Calculated properties

| formula | symmetry | case | theory | result |
|---|---|---|---|---|
| Ca<sub>2</sub>AlSi<sub>3</sub> | Imm2 | - | MS2 | density of states within about 0.2 eV of the Fermi level 0.281 states/eV per atom |
| TaMo<sub>3</sub>Ni<sub>2</sub> | Fmm2 | - | BEEF-vdW | density of states within about 0.2 eV of the Fermi level 1.047 states/eV per atom |
| RhIn2 | Fm-3m | on the lattice of AuIn2 | LDA | density of states within about 0.2 eV of the Fermi level 0.564 states/eV per atom; mean Fermi velocity 7.804 10⁵ m/s |
| Ru<sub>2</sub>CoAl<sub>3</sub> | Cmmm | - | OFR2 | density of states within about 0.2 eV of the Fermi level 0.738 states/eV per atom |